Computed values

| formula | case | theory | remark | gallium-69 hyperfine parameter along the principal axis of weakest coupling [MHz] | intermediate-magnitude principal value of the ⁶⁹Ga hyperfine tensor [MHz] | principal value of A(⁶⁹Ga) with the greatest magnitude [MHz] |
|---|---|---|---|---|---|---|
| GaN | vacancy on the N sublattice neighboring a Sc substitutional on Ga, charge -1, spin 1, about Cs symmetry, nucleus: Ga with 3 N at 1.99 to 2.01 Å, 2.89 Å from the atom with the most spin, mean of 2 alike | hybrid DFT (HSE06) | the ground state is unsure; the isotropic part lacks core polarization | 691 | 697 | 765 |